DFT results

crystal; space group; case; theory; remark; result
β-SiB₃; -; -; r²SCAN; -; "mean linear thermal expansion (100 K) 0.6 ppm/K; mean linear thermal expansion (200 K) 2.1 ppm/K; mean linear thermal expansion (300 K) 3.6 ppm/K; mean linear thermal expansion (400 K) 4.7 ppm/K; mean linear thermal expansion (500 K) 5.5 ppm/K; mean linear thermal expansion (700 K) 6.3 ppm/K"
L21 Cu₂ZrIn; -; -; r²SCAN; -; phonon energy below which half of the resistivity at 77 K lies 10 meV
AgSb(PO4)2; P-3; holes; HSE06 + SOC; -; "Seebeck coefficient at 600 K (doping 1e+18 per cm³) 786 μV/K; Seebeck coefficient at 600 K (doping 1e+19 per cm³) 588 μV/K; Seebeck coefficient at 600 K (doping 1e+20 per cm³) 391 μV/K; Seebeck coefficient at 600 K (doping 1e+21 per cm³) 208 μV/K"
SrAl2O4; P63; -; r²SCAN; without LO-TO splitting; highest zone-center phonon 912 cm-1
SrAu4Cd2; I4/mmm; -; PBEsol + SOC; -; "electron phonon coupling lambda 0.25; three lowest branches share of lambda 23 %; superconducting temperature 0.00 K; superconducting temperature anisotropic 0.00 K; Sommerfeld coefficient with phonon enhancement 5.2 mJ/(K² mol of formula units); states of both spins at Fermi level 0.25 per eV per atom"
BaSi6ON8; Imm2; holes; r2SCAN + SOC; -; "Seebeck coefficient at 900 K (doping 1e+18 per cm³) 821 μV/K; Seebeck coefficient at 900 K (doping 1e+19 per cm³) 623 μV/K; Seebeck coefficient at 900 K (doping 1e+20 per cm³) 424 μV/K; Seebeck coefficient at 900 K (doping 1e+21 per cm³) 227 μV/K"
Ca₄NiO₆; R3̄c; -; r2SCAN+U + SOC; The holes are so heavy that they may hop rather than move in bands, which the calculation assumes; "undoped Seebeck coefficient (a, 900 K) -735 μV/K; undoped Seebeck coefficient (c, 900 K) -477 μV/K"
Ta₅Ge₃; I4/mcm; -; r²SCAN; -; "vibrational free energy (50 K) 29 meV/atom; vibrational free energy (100 K) 26 meV/atom; vibrational free energy (200 K) 6 meV/atom; vibrational free energy (298 K) -24 meV/atom; vibrational free energy (600 K) -161 meV/atom; vibrational free energy (1000 K) -401 meV/atom"
ZnCoTeO₆; P3̄1c; -; r2SCAN+U; -; "vibrational free energy (50 K) 75 meV/atom; vibrational free energy (100 K) 73 meV/atom; vibrational free energy (200 K) 66 meV/atom; vibrational free energy (298 K) 52 meV/atom; vibrational free energy (600 K) -25 meV/atom; vibrational free energy (1000 K) -181 meV/atom"
ε-NiIn; P6/mmm; -; r²SCAN; -; "vibrational free energy (50 K) 28 meV/atom; vibrational free energy (100 K) 24 meV/atom; vibrational free energy (200 K) 4 meV/atom; vibrational free energy (298 K) -28 meV/atom; vibrational free energy (600 K) -167 meV/atom; vibrational free energy (1000 K) -412 meV/atom"
Ca₂GaGeP; P2₁/m; -; r2SCAN + SOC; The undoped crystal's own electrons and holes change the coefficient by 10 μV/K or more up to 10¹⁹ per cm³ at 300 K, up to 10¹⁹ at 600 K and up to 10²⁰ at 900 K, and the second set's often at heavier doping and lower temperature too. Those values hang on the gap, and on giving electrons and holes the same relaxation time. r2SCAN usually makes a gap too narrow. HSE06 gives these bands a gap of 0.34 eV; "undoped Seebeck coefficient (300 K) 46 μV/K; undoped Seebeck coefficient (600 K) 37 μV/K; undoped Seebeck coefficient (900 K) 36 μV/K"
TiNi₂Cu; Pmmn; -; r²SCAN; -; "plasma energy 4.2 eV; root mean square Fermi speed 0.41 ×10⁶ m/s; states of both spins at Fermi level 0.49 per eV per atom; electron phonon coupling lambda 0.23; transport electron phonon coupling 0.22; phonon energy below which half of the transport coupling lies 22 meV"